Simulation summary

## MgHfNi2 (Immm, orthorhombic)
r²SCAN+rVV10 results
calculated band gap Eg: 0.00 eV